Simulation summary

r2SCAN+U predicts that CuPdTeO6 [C2/c, #15] has a computed E_g of 1.10 eV.

r2SCAN+rVV10 predicts that BiBr3 [C2/m, #12] has a valence-band density-of-states effective mass of 3.1 m_e, a N_v at 300 K of 1.4e+20 cm⁻³ and an energy separation between the two highest valence bands of 0.00 eV.

r²SCAN gives YScWO6 [P-31c, #163] an electron effective mass m* of 3.30 m_e.

r²SCAN gives AgCuPuS3 [P-1, #2] a site-resolved magnetic moment (Cu) of -0.21 Bohr magnetons and a site-resolved magnetic moment (Pu) of 4.26 Bohr magnetons.

r²SCAN gives Hf3IrSi3 [C2/m, #12] a colour parameter L* of 74, a CIELAB a* (+ red, − green) of 0.00, a b* coordinate in CIELAB colour space of 1 and a CIELAB chroma C* of 1.

r²SCAN predicts that Ba2Au4Zn3Ge [P-4m2, #115] has an electronic density of states at the Fermi level N(E_F) of 0.35 per eV per atom.

r²SCAN predicts that NbFeB [P-62m, #189] has an ω_p of 2.20 eV, a v_F,rms of 2.22 ×10⁵ m/s, a λ × ρ_0 of 26.3 ×10⁻¹⁶ Ω m², a smallest principal plasma frequency of 1.77 eV, a maximum Drude plasma frequency of 2.88 eV and a product of resistivity and electron mean free path along the most favourable axis of 16.9 ×10⁻¹⁶ Ω m².

r²SCAN predicts that Cr3Ga4 [C2/m, #12] has an ω_p of 1.67 eV, a v_F,rms of 2.12 ×10⁵ m/s, a λ × ρ_0 of 40.6 ×10⁻¹⁶ Ω m², a smallest principal plasma frequency of 1.13 eV, a maximum Drude plasma frequency of 2.13 eV and a product of resistivity and electron mean free path along the most favourable axis of 26.5 ×10⁻¹⁶ Ω m².

r2SCAN+rVV10 predicts that SrLa2Te3 [P-3m1, #164] has an absolute value of eQV_zz/h at the lanthanum nucleus of 0.311 MHz and a highest nuclear quadrupole resonance frequency of lanthanum of 0.067 MHz.

r²SCAN predicts that Mo12Al3Si [Pmmm, #47] has a N_4d(E_F) of Mo in states/(eV·Mo atom) of 0.57, a N_3p(E_F) of Al in states/(eV·Al atom) of 0.18 and a N_3p(E_F) of Si in states/(eV·Si atom) of 0.17.

HSE06 predicts that Cs3Ge2Br9 [P3m1, #156] has a computed direct gap E_g^dir of 1.50 eV and a computed band gap with SOC of 1.17 eV.

r²SCAN gives Sc2MnFeGe2C [Cm, #8] an elastic tensor component C46 of 0.5 GPa.